[DFT-r2SCAN] amorphous In-Ga-Zn oxide (In:Ga:Zn = 4:1:1), O atom (neighbours In at 2.17 Å (which has 6 O), In at 2.20 Å (6 O), In at 2.35 Å (6 O), In at 2.36 Å (5 O); 3.47 Å from the defect) at an O vacancy holding one H (charge -1; as H on metal; the missing O was bonded to 4 In; nearest metals In at 1.8 Å, In at 2.0 Å, In at 2.6 Å, In at 2.8 Å and In at 3.4 Å) (remark: such values missed their lab check; a learned potential made the glass; it may ionize in a larger cell; metals trap two of the electrons, and in HSE06 such forms are almost never as stable as charge +1): NQCC C_Q for ¹⁷O = 2.14 MHz, EFG asymmetry parameter η = 0.78